Relaxed structures from a DFT study of one impact of a neutral 15 eV Ar atom on a rearranged form of amorphous Al2O3 with F; incident along the normal, aimed at a point 0.1 Å from the highest Al atom, on a line that passes 0.84 Å from F 1.3 Å above the top and 0.10 Å from Al at the top

They can include metastable forms, forms that only their symmetry keeps from distorting, and reference structures, such as a clean host or a free molecule. Many lattices were held, and may come from another functional. Learned potentials proposed many of the starting structures, and made any amorphous part.

A slab after an impact (72 Al, 16 F, 12 H and 106 O atoms), relaxed in r2SCAN with the first 60 atoms held:
206
Lattice="10.2898 10.699 0 -10.437 10.699 0 0 0 25.4" pbc="T T F"
H 0.559 4.656 2
H 0.485 15.355 2
H -0.83 11.412 2.198
H 9.533 11.412 2.198
H -4.731 10.403 2.731
H 5.632 10.403 2.731
O 0.467 5.129 2.829
O -0.616 10.666 2.761
O 9.748 10.666 2.761
O 0.393 15.828 2.829
H -1.147 6.821 3.071
H -1.221 17.52 3.071
O -5.282 10.394 3.52
O 5.081 10.394 3.52
H -4.587 14.024 3.611
H 5.776 14.024 3.611
O -1.696 6.339 3.703
H -9.363 10.731 3.696
H 1 10.731 3.696
O -1.77 17.038 3.703
O -0.469 2.857 3.856
O -3.055 9.059 3.923
O 7.309 9.059 3.923
O -0.542 13.556 3.856
O -3.043 11.811 4.008
O 7.321 11.811 4.008
O -5.227 13.43 4.013
O 5.137 13.43 4.013
O 2.407 3.369 4.13
Al -0.915 4.684 4.081
Al 1.776 5.05 4.104
O 2.843 6.349 4.106
Al -1.723 10.293 4.097
Al 8.641 10.293 4.097
O 2.334 14.068 4.13
Al -0.988 15.383 4.081
Al 1.702 15.749 4.104
O 2.77 17.048 4.106
O -8.729 11.228 4.281
O 1.634 11.228 4.281
Al 1.059 2.227 4.485
Al 0.985 12.926 4.485
O -2.481 4.029 4.639
Al -4.743 11.76 4.626
Al 5.621 11.76 4.626
O -2.555 14.728 4.639
O -0.754 8.793 4.656
O -0.828 19.492 4.656
Al -1.891 2.212 4.85
Al -4.665 9.097 4.78
Al 5.698 9.097 4.78
Al -1.964 12.911 4.85
Al -2.292 7.673 4.858
Al -2.366 18.371 4.858
O -6.587 9.044 5.201
O 3.776 9.044 5.201
O 0.419 4.942 5.326
Al -6.573 13.875 5.336
Al 3.79 13.875 5.336
O 0.345 15.641 5.326
Al 3.146 7.396 5.423
O -1.021 11.423 5.439
O 9.354 11.424 5.422
Al 3.071 18.092 5.43
Al -7.423 10.638 5.485
Al 2.942 10.634 5.464
O -6.416 12.069 5.485
O 3.952 12.065 5.483
O -3.994 7.597 5.632
O 6.388 7.596 5.632
O -4.454 10.427 5.985
O 5.943 10.428 5.982
Al -3.479 4.109 6.139
Al -0.044 8.3 6.149
Al -0.105 19 6.138
O 0.88 2.325 6.238
O 0.797 13.021 6.233
O -5.286 14.829 6.218
Al -3.542 14.791 6.156
O 5.066 14.841 6.215
O 1.603 7.647 6.334
O -1.303 7.105 6.415
O -1.364 17.815 6.425
O 1.538 18.363 6.373
O 2.734 4.169 6.478
O 7.629 13.257 6.544
O 2.656 14.85 6.516
O -2.714 13.248 6.58
Al 0.99 4.024 6.736
O -6.251 6.681 6.706
O 4.147 6.684 6.68
Al 0.91 14.703 6.743
Al 0.272 0.644 6.766
Al 0.213 11.342 6.802
O 1.978 10.635 6.936
O -8.379 10.673 6.984
O -3.113 5.516 7.117
O -3.18 16.206 7.134
O -0.387 9.627 7.226
O -0.462 20.331 7.213
Al -4.492 6.87 7.288
Al 5.882 6.889 7.287
Al 3.971 4.997 7.509
Al 3.899 15.67 7.55
Al -1.477 5.905 7.677
Al -4.449 10.133 7.724
Al 5.985 10.202 7.731
Al -1.561 16.619 7.675
O -0.217 4.605 7.912
O -0.308 15.326 7.923
Al 1.949 7.285 8.046
Al -2.193 12.291 7.981
Al 8.16 12.503 8.045
Al 1.92 17.992 8.079
O -0.427 1.361 8.254
O -4.081 8.402 8.292
O 6.356 8.435 8.276
O -0.497 12.015 8.287
O -3.152 10.98 8.433
F -6.281 13.935 8.353
F 4.166 14.003 8.443
O 2.475 5.672 8.521
O 7.224 11.157 8.456
Al 2.604 10.438 8.649
O 2.392 16.371 8.577
O 5.192 5.747 8.666
O -5.176 5.772 8.674
O 0.299 7.524 8.718
Al -7.791 10.44 8.709
O -5.91 10.614 8.691
O 4.496 10.593 8.659
O 0.278 18.245 8.791
O -7.573 8.587 8.945
O 2.796 8.559 8.882
Al -0.317 9.242 8.906
Al -0.402 19.908 8.878
F -2.075 3.206 9.082
O 2.338 12.15 9.267
F -2.55 13.494 9.275
O -1.676 5.911 9.489
O -8.107 12.136 9.473
O -1.695 16.69 9.486
O -9.487 10.222 9.583
O 0.956 10.181 9.599
Al 0.489 1.233 9.81
Al -0.571 4.387 9.755
Al -6.877 13.307 9.841
Al -0.433 15.296 9.77
Al 3.491 13.283 9.887
F 0.362 13.762 9.905
Al -3.317 8.482 9.953
Al 7.041 8.486 9.96
O -1.53 8.611 10.04
F 0.548 3.041 10.07
Al 0.627 11.877 10.09
O -1.6 19.345 10.055
Al 2.367 5.428 10.293
Al 5.085 5.833 10.416
Al -5.223 5.858 10.421
Al -0.347 7.073 10.413
Al 4.902 10.726 10.425
Al 2.357 16.144 10.353
O 0.649 5.547 10.516
Al -5.467 10.72 10.457
Al -0.39 17.883 10.503
O 3.43 4.125 10.671
O -3.825 6.976 10.735
O 6.513 6.968 10.712
Al -7.47 8.37 10.725
Al 2.869 8.359 10.661
O 6.532 10.026 10.736
O -5.583 12.494 10.724
O 4.848 12.491 10.724
O 3.313 14.793 10.711
O 0.653 16.368 10.659
O -3.867 9.98 10.826
O -1.157 11.705 10.846
O 3.531 6.702 10.878
O 3.501 17.426 10.902
O -0.892 1.173 11.008
Al -1.956 13.239 10.952
Al -2.737 16.306 11.008
Al -2.654 5.569 11.059
O 3.699 9.746 11.143
O -1.579 14.893 11.138
O -4.187 4.565 11.187
F 1.175 7.981 11.184
O -6.691 9.787 11.216
O -4.259 15.26 11.213
O -1.525 4.163 11.304
F 1.109 18.791 11.283
Al 7.876 10.959 11.518
F 1.301 12.167 11.633
Al -2.538 10.877 11.657
F -1.413 6.695 11.848
Al 5.76 13.591 11.833
O -3.253 12.583 11.91
Al -4.723 13.611 11.85
F -1.514 17.401 11.866
Al -1.414 2.593 12.049
O 7.228 12.581 12.023
F 8.371 9.947 12.729
F -2.076 9.956 12.934
F -5.438 13.775 13.321
F 5.038 13.827 13.3
F -0.606 2.604 13.484
